Simulation summary

- CaYAgCu (space group #216), neutral Ag antisite on the Ca site, 32-site supercell, all Δμ = 0 relative to the elemental phases: HSE06 hybrid DFT (remark: doubtful: it includes the strain energy of another functional's geometry) formation energy E_f 0.4 eV
- rhombohedral Ba2BiTaO6, neutral O interstitial, 40-site supercell, all Δμ = 0 relative to the elemental phases: DFT (PBEsol) formation energy E_f 0.6 eV
- RbGeBr2I (space group #11), neutral I antisite on the Ge site, 30-site supercell, all Δμ = 0 relative to the elemental phases: r2SCAN meta-GGA formation energy E_f 1.7 eV
- Ti2Pt2GeSi (space group #160), neutral vacant Ge site (site 2 of 2), 48-site supercell, all Δμ = 0 relative to the elemental phases: r²SCAN+D3(BJ)-ATM (remark: doubtful: it includes the strain energy of another functional's geometry) formation energy E_f 4.3 eV